| Formula | Case | Method | Remark | Initial-state O 1s core-level binding energy shift relative to the O average in the defect-free film [eV] | Initial-state contribution to the O 1s binding energy shift, referenced to the same atom with no defect present [eV] |
|---|---|---|---|---|---|
| amorphous InZnO_x (In/Zn = 1/5) | O atom (bonded to 4 Zn; 2.59 Å from the defect) at interstitial H (charge -1; as a hydroxyl; nearest metals Zn at 2.4 Å, Zn at 2.4 Å, Zn at 2.6 Å, Zn at 2.8 Å and Zn at 2.9 Å) | r2SCAN meta-GGA | not checked against measurements; a learned potential made the glass; it may ionize in a larger cell; metals trap two of the electrons, and in HSE06 such forms are almost never as stable as charge +1; includes a lasting rearrangement of the glass; without the cell's charged background, about 0.2 eV higher per unit of positive charge; with the core hole its sign may differ | 0.32 | 0.09 |